With rev-vdW-DF2, we obtain for γ-germanium monotelluride (external pressure of 4 GPa) (remark: doubtful: the gap is so narrow that the bands may be crossed or inverted) a calculated band gap of 0.10 eV. When GeTe (amorphous) at ambient pressure is measured, the optical gap is 0.7 eV (298 K, Tauc gap).

With hybrid DFT (HSE06), we obtain for Ag$_3$GeF$_7$ in R3m, #160 (lattice fixed to that of Ag$_3$TiF$_7$) a mean electron effective mass of 0.48 m_e.